Formula & Case & Method & Remark & Result \\
\hline
the reaction Mo(CH2CHCH2)Cp(CO)2* → MoCp(CO)2* + CH2CHCH2* on Mo(110) precovered with 4.6 NH per nm² & 1.75 nm² cell & RPBE//rev-vdW-DF2 & the barrier may be too high, as the path starts above the reactants' lowest state; the saddle has no imaginary mode on a rigid slab & transition-state energy relative to the adsorbed reactant 0.40 eV; saddle-point energy with respect to the gaseous reactant -1.35 eV \\
the reaction O2* → 2 O* on Rh(211) precovered with 2.8 CH2CHCH2 per nm² & 1.07 nm² cell & optB88-vdW//rev-vdW-DF2 & the same calculation in rev-vdW-DF2 missed its lab check on clean surfaces' barriers & transition-state energy relative to the adsorbed reactant 0.24 eV; transition-state energy relative to that on the clean surface, both referenced to the gas phase 0.28 eV \\
the reaction CH3OH* → CH2OH* + H* on Ru(0001) precovered with 1.3 hfac per nm² & 1.59 nm² cell, hfac: hexafluoroacetylacetonate & rev-vdW-DF2 & this method missed its lab check on clean surfaces' barriers & transition-state energy relative to the adsorbed reactant 0.75 eV; reverse reaction barrier with respect to separately adsorbed products 0.92 eV \\
reaction Ir(EtCp)(cod)* → Ir(cyclo[CCH2CH2CHCHCH2CH2CH])(EtCp)* + H* on Ir(211) precovered with 7.7 CO per nm² & 1.82 nm² cell, cod: 1,5-cyclooctadiene & RPBE//rev-vdW-DF2 & the barrier may be too high, as the path starts above the reactants' lowest state; the reactant is unbound in this method, so this means little & transition-state energy relative to the adsorbed reactant 2.90 eV \\